Calculated properties

At the DFT-r2SCAN level, the 24 Ga atoms in a-InGaZnO4 (pristine, quenched model 6) (remark: not checked against measurements; a learned potential made the glass) shows an initial-state Ga 1s core-electron binding energy (CEBE) relative to the mean of all Ga atoms, averaged across the 10 with bonds to 4 O of -0.02 eV and an initial-state Ga 1s core-electron binding energy (CEBE) relative to the mean of all Ga atoms, averaged across the 12 with bonds to 5 O of 0.00 eV.